{"compound": "B₅CRb", "space_group": "No. 129", "method": "r2SCAN, of the electrons alone, at long wavelengths", "refractive index": 2.437, "birefringence": 0.035}
{"compound": "As₂BeO₆", "space_group": "No. 5", "method": "r2SCAN, of the electrons alone, at long wavelengths", "refractive index": 1.732, "birefringence": 0.048}
{"compound": "B₂Na₃O₆Sc", "space_group": "No. 164", "method": "r2SCAN, of the electrons alone, at long wavelengths", "refractive index": 1.654, "birefringence": 0.117}
{"compound": "Bi₂Cl₄HgSe₂", "space_group": "No. 12", "method": "r2SCAN, of the electrons alone, at long wavelengths", "refractive index": 2.324, "birefringence": 0.430}
{"compound": "BeF₄Sn", "space_group": "No. 20", "method": "r2SCAN, of the electrons alone, at long wavelengths", "refractive index": 1.572, "birefringence": 0.063}
{"compound": "BaO₉TeW₂", "space_group": "No. 4", "method": "r2SCAN, of the electrons alone, at long wavelengths", "refractive index": 2.041, "birefringence": 0.115}
{"compound": "GeNa₄O₄", "space_group": "No. 2", "method": "r2SCAN, of the electrons alone, at long wavelengths", "refractive index": 1.600, "birefringence": 0.009}
{"compound": "double perovskite La₂MgO₆Zr", "method": "PBEsol, of the electrons alone, at long wavelengths", "refractive index": 2.209, "birefringence": 0.051}
{"compound": "Cd₂O₇P₂", "space_group": "No. 12", "method": "r2SCAN, of the electrons alone, at long wavelengths", "refractive index": 1.735, "birefringence": 0.044}
{"compound": "F₆Rb₃Tb", "space_group": "No. 14", "method": "r2SCAN, of the electrons alone, at long wavelengths", "refractive index": 1.415, "birefringence": 0.006}
{"compound": "AlNaO₆Si₂", "space_group": "No. 96", "method": "r2SCAN, of the electrons alone, at long wavelengths", "refractive index": 1.521, "birefringence": 0.007, "expt.": "AlNaO6Si2 (jadeite, C2/c): refractive index = 1.66 (at 589 nm, mean value), size of the birefringence = 0.013 (at 589 nm)"}
{"compound": "AlF₆Lu", "space_group": "No. 148", "method": "r2SCAN, of the electrons alone, at long wavelengths", "refractive index": 1.407, "birefringence": 0.003}
{"compound": "CaO₃Sn", "space_group": "No. 74", "method": "r2SCAN, of the electrons alone, at long wavelengths", "refractive index": 1.976, "birefringence": 0.018}
{"compound": "CsCu2Cl3", "space_group": "Cmcm", "method": "r2SCAN, of the electrons alone, at long wavelengths", "refractive index": 1.771, "birefringence": 0.119}
{"compound": "BiNbO4", "space_group": "P2/c", "method": "PBE, of the electrons alone", "refractive index": 2.610, "birefringence": 0.317}
{"compound": "Li₂WO₄·H₂O", "space_group": "No. 4", "method": "r2SCAN, of the electrons alone, at long wavelengths", "refractive index": 1.579, "birefringence": 0.037}
{"compound": "Ac2MgThO6", "space_group": "P21/c", "method": "r2SCAN, of the electrons alone, at long wavelengths", "refractive index": 2.027, "birefringence": 0.043}
{"compound": "Se₂Th", "space_group": "No. 62", "method": "r2SCAN, of the electrons alone, at long wavelengths", "refractive index": 3.129, "birefringence": 0.021}
{"compound": "Bi₂KO₆V", "space_group": "No. 146", "method": "r2SCAN, of the electrons alone, at long wavelengths", "refractive index": 2.472, "birefringence": 0.535}
{"compound": "Cu₂P₂Th", "space_group": "No. 164", "method": "r2SCAN, of the electrons alone, at long wavelengths", "refractive index": 4.570, "birefringence": 0.309}
{"compound": "FH₂Li₃", "space_group": "No. 164", "method": "r2SCAN, of the electrons alone, at long wavelengths", "refractive index": 1.722, "birefringence": 0.080}
{"compound": "Pb2OF2", "space_group": "P42/nmc", "method": "r2SCAN, of the electrons alone, at long wavelengths", "refractive index": 1.985, "birefringence": 0.047}
{"compound": "NaO₃RbSi", "space_group": "No. 41", "method": "r2SCAN, of the electrons alone, at long wavelengths", "refractive index": 1.527, "birefringence": 0.021}
{"compound": "arsenolite (As₄O₆)", "method": "r2SCAN, of the electrons alone, at long wavelengths", "refractive index": 1.716, "birefringence": 0.000, "expt.": "refractive index = 1.755 (cubic (arsenolite), single crystal, at 589 nm); As4O6 (claudetite, P21/c): size of the birefringence = 0.14 (greatest minus least index)"}